First-principles data

a-SiO₂ (4.1 OH/nm²), C atom (in C2H6NSi; bonded to 2 H, N and Si) of the adsorbed product of the step O-SiH(NMe2)2* → O-SiH(NMeCH2)* + HNMe2 (earlier: SiH(NMe2)3 binds at O-H and loses NMe2 as HNMe2), adsorbate coverage of 0.69 per nm²
functional: HSE06 ΔSCF on r²SCAN+rVV10 geometries
remark: its lab check passed, but had no case like this; one small patch, and a learned potential made the glass; the surface is metastable, as it has a lower form; the product may have lower forms
E_B(C 1s) (adsorbate-free surface E_vac = 0, calibrated to one experimental line): 290.87 eV